{"formula": "Cs₂TeBrClF₄", "sg": "No. 15", "xc": "r2SCAN", "magnetic moment [μB per atom]": 0.00}
{"formula": "Mg7Fe2O9", "sg": "C2", "xc": "r²SCAN+U", "magnetic moment [μB per atom]": 0.00}
{"formula": "Cs₂SrO₂", "sg": "No. 166", "xc": "r2SCAN", "magnetic moment [μB per atom]": 0.00}
{"formula": "Y2Te2Se", "sg": "R-3m", "xc": "HSE06+D3", "magnetic moment [μB per atom]": 0.00}
{"formula": "Ta₂AlC", "sg": "No. 166", "xc": "r2SCAN", "magnetic moment [μB per atom]": 0.00}
{"formula": "RbCaAgSnO4", "sg": "P21/m", "xc": "r2SCAN", "magnetic moment [μB per atom]": 0.00}
{"formula": "Sc₂Si₃", "sg": "No. 63", "xc": "r2SCAN", "magnetic moment [μB per atom]": 0.00}
{"formula": "Zn3Al2GeSe8", "sg": "P-4", "xc": "r²SCAN+rVV10", "magnetic moment [μB per atom]": 0.00}
{"formula": "MgWN₂", "sg": "No. 160", "xc": "r²SCAN+rVV10", "magnetic moment [μB per atom]": 0.00}
{"formula": "La₁₆SmIr₁₅O₄₈", "sg": "No. 2", "xc": "r²SCANh", "remark": "4f moments left out", "magnetic moment [μB per atom]": 0.00}
{"formula": "LaPaAl₈C₈", "sg": "No. 2", "xc": "r2SCAN", "magnetic moment [μB per atom]": 0.00}
{"formula": "NaCd₃O₄", "sg": "No. 65", "xc": "r2SCAN", "magnetic moment [μB per atom]": 0.12}